First-principles data

With DD-r2SCAN, we obtain for a Mg-for-Hf substitution paired with a Ti-for-Hf substitution in monoclinic HfO₂ (net spin 0 μB at charge -2 and 1 μB at charge -3) (remark: the pair isn't bound at some charges; such values missed their lab check) a reorganisation energy λ for q = -2, starting at the q = -3 equilibrium geometry of 1.09 eV, a Huang–Rhys factor for lattice relaxation after the charge-state change -3 → -2, evaluated in charge state -2 of 19, an effective phonon energy at charge -2, -2/-3 configuration coordinate of 53 meV, a reorganisation energy λ for q = -3, starting at the q = -2 equilibrium geometry of 1.12 eV, a Huang–Rhys factor for lattice relaxation after the charge-state change -2 → -3, evaluated in charge state -3 of 20 and an effective phonon energy at charge -3, -2/-3 configuration coordinate of 50 meV.
With optB88-vdW//rev-vdW-DF2, we obtain for the reaction Al(CH3CH(CH2)CH3)(hfac)* → Al(hfac)* + CH3CH(CH2)CH3* on Al/Cu-terminated η2-CuAl(001) (axes b < c < a) (hfac: hexafluoroacetylacetonate) (remark: this method puts whole depositions too far uphill) a ΔE of reaction with adsorbates at infinite separation of 0.63 eV.